Simulation summary

PtMo₃Te₈ (Pmm2, No. 25), biaxially strained by -0.75% in the (010) plane; rVV10; atomic volume: 27 A^3/atom
MoAg (Cmmm, No. 65), biaxially strained by +1.6% in the (001) plane; GGA-PBE; mean density of states in a window of roughly ±0.2 eV centred on EF: 0.695 states/eV per atom; average Fermi velocity: 5.714 10⁵ m/s
Pb₂MgMoO₆ (I4/m, No. 87); LAK (remark: doubtful: it includes the strain energy of another functional's geometry); formation energy from the elements: -2.1 eV atom⁻¹
K₂SbNbO₆ (Pmm2, No. 25), biaxially strained by -1% in the (100) plane; r²SCAN; electron band mass: 0.27 m₀